Computed values

With r2SCAN+SOC, we obtain for Mo5PtAl2 [P-4m2, #115] (in the Mo5CuAl2 lattice) a density of states within about 0.2 eV of the Fermi level of 0.692 states/eV per atom.